Simulation summary

HSE run on monoclinic ordered Ga0.25Al1.75Te3 [Pm] finished: computed band gap = 1.36 eV